Simulation summary

At the evGW0@r2SCAN level, In2Si4O11 (P-1) shows a computed band gap of 5.24 eV.
According to SevenNet-0 (machine-learned potential), KHCl$_2$ (R$\bar{3}$m) has a lowest zone-centre optic mode frequency (negative when imaginary) of -1134 cm-1.
According to PET-MAD-S 1.6 (machine-learned potential), Ti$_3$Nb$_3$Al$_2$C$_4$ (P$\bar{3}$m1) has an atomic volume of 13.2 Å3/atom.
According to DD-r2SCANH, Ag2SnGeBr6 (R3) (-4.5% uniaxial strain along [0001], other dimensions held) has a computed lowest direct band-gap energy E$_{dir}$ of 4.282 eV.
At the GGA-PBEsol level, Cs$_5$AuBr$_4$ (I4/mmm) shows an effective mass of electrons of 0.48 m_0.
At the r²SCAN level, Sr4PbTe4Se (Cm) shows an E$_{form}$ of -1.78 eV atom⁻¹.
At the r2SCAN+D3(BJ)-ATM level, LaAgOSe (P4/nmm) (+1% uniaxial strain along [001]) shows an atomic volume of 19.9 Å3/atom.
According to r²SCAN, Ca2CdSe3 (Immm) (remark: doubtful) has a ⟨ε$_∞$⟩ of 6.423 and a zero-frequency electronic refractive index (directional average) of 2.534.
According to HISS, Sr$_2$NbO$_4$ (I4/mmm) (at a pressure of 10 GPa) (remark: without LO-TO splitting) has a highest Γ-point phonon frequency of 720 cm-1.
At the r²SCAN level, BeS (beryllium sulfide) (P4$_2$/mnm) shows an a-axis length of 5.912 Å, a unit-cell edge length c of 3.463 Å, a density of 2.254 g cm⁻³, an average nearest-neighbor distance of 2.088 Å, a d$_{min}$(Be–first shell) of 2.088 Å and a longest Be–X distance (X = first-shell neighbor) of 2.135 Å. As measured, BeS (cubic, F-43m) has a density of 2.36 g/cm³ (298 K).
According to GW (G0W0 from HSE06), K$_2$PbSSe (P2$_1$/m) has a computed band gap of 2.43 eV.
According to GGA-PBEsol, MgCdSi$_2$P$_4$ (I$\bar{4}$) has an atomic volume of 20.8 Å3/atom.